decomposition of adsorbed CCCHCHCC to adsorbed CCHCHCC and adsorbed atomic carbon on the Mo(321) surface was studied in optB88-vdW//rev-vdW-DF2 (remark: the same calculation in rev-vdW-DF2 missed its lab check), where its energy barrier for the surface reaction from the adsorbed initial state equals 1.00 eV. CF2CO* → CFCO* + F* on Ru(0001) was studied in r2SCAN+rVV10//rev-vdW-DF2 (remark: the same calculation in rev-vdW-DF2 missed its lab check), where its energy barrier for the surface reaction from the adsorbed initial state equals 0.42 eV and its transition-state energy referenced to the vapour-phase reactant equals -3.33 eV.